Calculated properties

* trigonal Na$_{2}$TiF$_{6}$ (No. 162), O replacing F (O$_\text{F}$), 1/18 substitution: optB88-vdW M$_{tot}$ per cell 1 Bohr magnetons, max. atomic spin moment m$_{s}$ 0.928 Bohr magnetons